Computed values

added iridium atom in sp²-hybridized amorphous BN, charge state -1, averaged over the lowest-energy site in each cell
functional: DFT-r2SCAN
remark: the glass is a bond-switching model
Bader charge of Ir: -0.20 e
total spin magnetic moment: 0.0 μB

non-crystalline In-Zn oxide of metal composition In:Zn = 1:1, O atom (bonded to 2 In and 2 Zn at 1.95 to 2.14 Å), melt-quench model no. 6, without defects
functional: LAK on r2SCAN geometries
remark: such values missed their lab check; a learned potential made the glass
oxygen-17 quadrupolar coupling C_Q: 1.57 MHz

bare Cu(111), Co atom (in C5H5Co; bonded to 5 C, and to 3 Cu of the surface) of the adsorbed product of the step Co(C5H5)(CO)* → Co(C5H5)* + CO* (earlier: CoCp(CO)2 dissociates at its bond to CO), coverage 1.14 per nm²
functional: r2SCAN ΔSCF on r2SCAN+rVV10 geometries
remark: not checked against measurements; may be in another magnetic state; the product may have lower forms; less sure for a transition metal in a compound
core-level Co 2p3/2 binding-energy shift (relative to Co bonded to 7 C in gaseous CoCp(CO)2, after adding the adsorbate-free surface's work function): -3.89 eV
initial-state part of the Co 2p3/2 shift (relative to Co bonded to 7 C in gaseous CoCp(CO)2, after adding the adsorbate-free surface's work function): -0.40 eV
final-state (screening) part of the Co 2p3/2 shift (relative to Co bonded to 7 C in gaseous CoCp(CO)2, after adding the adsorbate-free surface's work function): -3.49 eV

cristobalite-like germanium diselenide (I4̄2d, tetragonal), point defect Auᵢ
functional: r2SCAN+rVV10
Q_Bader(Au), q = +1: 0.04 e

reaction 5 Ti(CH3)Cl3(g) + 27/2 Si2Cl6(g) + 5/2 H2(g) → Ti5Si3(s) + 24 SiCl4(g) + 5 CH4(g)
functional: r2SCAN+rVV10//rev-vdW-DF2
remark: this method missed its lab check, putting depositions too far uphill
ΔE_el for the reaction: -4.77 eV
Δ_rG at 200 °C, p_i = 1 bar for every gas: -7.64 eV
Δ_rG at 300 °C, p_i = 1 bar for every gas: -8.23 eV
Δ_rG at 400 °C, p_i = 1 bar for every gas: -8.77 eV

N adatom on the Ir(211) surface with an initial CHC areal density of 3.7 nm⁻², supercell area of 1.09 nm²
functional: rev-vdW-DF2
remark: the search may have missed a lower arrangement of the layer
smallest bond length between N of the adsorbate and Ir of the surface: 1.92 Å

corundum (aluminum oxide), point defect Ir_Al, charge -2, spin 1, about C3 symmetry, nucleus: Ir with 6 O at 2.13 to 2.32 Å, part of the defect and with the most spin
functional: DD-PBE0 on HSE06 geometries
remark: this charge is never the stable one
Voronoi atomic spin population ρ: 1.562 electrons

gaseous PtHMe(cod)⁺, doublet, cation of: (1,5-cyclooctadiene)hydrido(methyl)platinum
functional: ωB97X-D3(BJ)
platinum–hydrogen distance (centre to ligand): 1.562 Å
shortest center-to-ligand Pt-C distance: 2.078 Å
longest Pt–C distance from the central atom to a ligand: 2.364 Å
∠C–Pt–H: 70 deg
C-Pt-cod angle: 158 degrees
H-Pt-cod angle: 132 degrees

(110) surface of MgF₂, reaction Mg* + 2 F* + 2 SiI4(g) → Mg vacancy + MgI2(g) + 2 SiFI3(g) at a top Mg atom (originally bonded to 5 F), 1.58 nm² supercell
functional: HSE06-D3(BJ)//r2SCAN+rVV10
remark: r2SCAN+rVV10 missed its lab check on which materials etch
net reaction energy per atom removed: 4.44 eV

the reaction HfCp2(NH)Cl2* → HfCp2Cl2* + NH* on Hf/N-terminated HfN(100)
functional: RPBE//rev-vdW-DF2
remark: only an estimate, as no saddle converged
activation energy from the adsorbed reactant: 2.49 eV

2H-WS2 (P63/mmc) with Zr on 4.17% of the W sites (7.7×10²⁰ cm⁻³), bulk layered crystal, periodic array of neutral dopants, at the undoped r2SCAN+rVV10 lattice, no spin-orbit coupling
functional: LAK on r2SCAN+rVV10 geometries
remark: not checked against measurements; its carriers just fill a band of the ordered array, and might be free in a random alloy
dopant-induced shift of the lowest CBM sublevel: -0.033 eV
unfolded spectral weight of the lowest component of the split conduction band minimum: 19 %
doping-induced shift of the second-lowest level of the split conduction band edge: 0.029 eV
spectral weight of the second-lowest level of the split conduction band edge: 35 %
doping-induced conduction band edge shift ΔE_c for the third split level from the bottom: 0.098 eV
weight of the third-lowest level split from the CBM: 40 %

(Nd, Al) co-substituted perovskite SrTiO₃ (4 Nd on Sr sites and 4 Al on Ti sites per 8 formula units), single SQS, relaxed to zero stress
functional: DFT-PBEsol
remark: not checked against measurements
energy of formation from the perovskites, 0.5 SrTiO₃ + 0.5 NdAlO₃: 81.8 meV per formula unit